Calculated properties

compound; space group; case; functional; result
B2 Mg5 O10 Sn1; P2/m; -; r2SCAN meta-GGA; total magnetic moment per atom 0.00 μB/atom
GaVO4; R3c; -; r2SCAN meta-GGA; "optical dielectric constant 3.39; lowest optical phonon frequency ω_opt(Γ) 35 cm⁻¹; highest phonon frequency at Γ with the non-analytical term correction 1045 cm⁻¹"
ordered In0.25Ga0.75S; P21/m; -; HSE06 hybrid DFT; calculated VBM–CBM gap 2.40 eV
CuBe2CoO4; P-3m1; -; r2SCAN+U; "density ρ 5.11 g cm⁻³; E_compound − E_competing phases 18 meV/atom"
S1 Te2 Zn3; Cc; -; r2SCANh; total magnetic moment per atom 0.00 μB/atom
Cd3 S1 Te2; Cc; -; G0W0 with spin-orbit coupling; calculated VBM–CBM gap 1.53 eV
Br5 Sn2 Tl1; I4/mcm; -; r2SCAN+rVV10; volume 30.6 Å3/atom
Mo1 N4 V3; P-4m2; -; r2SCAN meta-GGA; "density ρ 6.82 g cm⁻³; E_compound − E_competing phases 194 meV/atom; cohesive energy 5.82 eV per atom; DOS at EF 0.77 per eV per atom"
Ag1 Al1 Ge2 P4; I-4; -; HSE06+D3; total magnetic moment per atom 0.00 μB/atom
ordered BeGe0.5Si0.5N2; I-42m; temperature: 300; Boltzmann equation in r2SCAN; "average κL at 300 K (BTE, r2SCAN) 100.94 W/m·K; minimum over directions of the r2SCAN lattice thermal conductivity (LTC) at 300 K 82.0 W/m·K; ratio of maximum to minimum directional lattice thermal conductivity at 300 K from the Boltzmann transport equation with the r2SCAN functional 1.35; average frequency-normalised phonon linewidth at 300 K (Boltzmann transport, r2SCAN) 0.19 %; fractional contribution of intermode tunnelling to κph at T = 300 K from the phonon Boltzmann equation in r2SCAN 0.13 %"
C1 N4 Nb1 Ti4; I4/mmm; -; r2SCAN meta-GGA; total magnetic moment per atom 0.00 μB/atom
Os1 Pr1 Re1 Si2; I-4m2; -; r2SCAN meta-GGA; heat of formation -0.57 eV per atom
AgCu2TaTe4; P-42m; -; DD-r2SCANH with spin-orbit coupling; calculated VBM–CBM gap 1.70 eV
Cd2Zn3In2Ga3As5S5; Pmm2; -; r2SCAN meta-GGA; heat of formation -0.64 eV per atom
Cs2In2O3; R32; -; HSE06 hybrid DFT; calculated VBM–CBM gap 2.33 eV
Ba1 I4 Na2; Pnma; temperature: 300; Boltzmann equation in PET-MAD, on a structure that the potential relaxed and DFT didn't; mean relative phonon linewidth at 300 K (BTE, machine-learning potential) 8.70 %